Simulation summary

formula	symmetry	theory	result
ZnCr5Se8	F-43m	r2SCAN	√⟨u²⟩ per Cartesian component for Zn at 298 K 0.108 Å; √⟨u²⟩ per Cartesian component for Cr at 298 K 0.097 Å; √⟨u²⟩ per Cartesian component for Se at 298 K 0.101 Å
NiRuSbO6	P-31c	r²SCAN+U	√⟨u²⟩ per Cartesian component for Ni at 298 K 0.071 Å; √⟨u²⟩ per Cartesian component for Ru at 298 K 0.057 Å; √⟨u²⟩ per Cartesian component for Sb at 298 K 0.060 Å; √⟨u²⟩ per Cartesian component for O at 298 K 0.072 Å
Ba2InTaO6	Fm-3m	r2SCAN	√⟨u²⟩ per Cartesian component for Ba at 298 K 0.080 Å; √⟨u²⟩ per Cartesian component for In at 298 K 0.055 Å; √⟨u²⟩ per Cartesian component for Ta at 298 K 0.053 Å; √⟨u²⟩ per Cartesian component for O at 298 K 0.093 Å
GaMnCu2Te4	I-42m, no. 121	r²SCAN+rVV10	√⟨u²⟩ per Cartesian component for Cu at 298 K 0.134 Å; √⟨u²⟩ per Cartesian component for Mn at 298 K 0.128 Å; √⟨u²⟩ per Cartesian component for Ga at 298 K 0.122 Å; √⟨u²⟩ per Cartesian component for Te at 298 K 0.117 Å